Mn2Fe3Al4 [P-3m1] (at 8 GPa) was studied in mBEEF (remark: doubtful: the cells may be in different spin or electronic states, so their differences needn't come from the stated change), where its net moment equals 0.96 μB per atom.

A two-dimensional crystal of LaI₃ was studied in DFT-PBEsol, where its mean electron mass equals 1.55 electron masses.

TiIr₇ [Fm-3m] was studied in PET-OMat-S (machine-learned potential), where its volume equals 14.5 Å³ per atom.

C₁₈H₁₄N₂S₄ [P2₁/c] (ε_biax = -1% in the (100) plane) was studied in r2SCAN+D4 (remark: doubtful: the result may have an error that comes from the set-up or the analysis), where its mean electron mass equals 2.25 electron masses.

Ge₆SiC [P3m1] (ε_biax = -1.2% in the (0001) plane) was studied in PET-OMat-S (machine-learned potential), where its volume equals 20.0 Å³ per atom.

Within vdW-DF3-opt1, Pt6CuSb [P4/mmm] (P4/mmm order with 67% unlike pairs) (remark: doubtful) is found to have a density of states within about 0.4 eV of the Fermi level of 0.754 states/eV per atom.

Within PET-OMAD-S (machine-learned potential), Al₇Sb₅As₂ [R3m] (ε_biax = +2% in the (0001) plane) is found to have a volume of 28.1 Å³ per atom.

Within MACE-MPA-0 (machine-learned potential), Sc₃BiTe₅Se [P2₁/m] (remark: without LO-TO splitting) is found to have a top optical phonon of 231 cm⁻¹.